Simulation summary

With PBEsol on HSE06 geometries, we obtain for interstitial H (charge +1; 0.5 Å into the amorphous Al2O3 from the interface; nearest its centre are H at 0.0 Å, O at 1.0 Å and O at 2.3 Å) in a stack of amorphous Al2O3 layer on beta-Ga2O3(-201) (remark: atoms' shifts narrowly missed their lab check; one small model of the interface; the glass has partly ordered) a change in Al 2p binding energy on introducing the defect (initial-state model, single-atom value, 2nd highest among 3 kinds of site 2.4 Å from the defect centre) of 0.70 eV, an initial-state ΔBE(Al 2p) due to the defect (single atom, highest ΔBE of 3 site types 2.4 Å from defect center) of 0.84 eV, an initial-state O 1s BE with the defect minus that without it, for one atom 2.7 Å from the defect center of 0.39 eV, an initial-state Ga 2p BE with the defect minus that without it, for one atom 2.7 Å from the defect center of 0.34 eV, an initial-state O 1s BE with the defect minus that without it, for one atom 2.9 Å from the defect center of 0.61 eV and an initial-state Al 2p BE with the defect minus that without it, for one atom 3.1 Å from the defect center of 0.42 eV.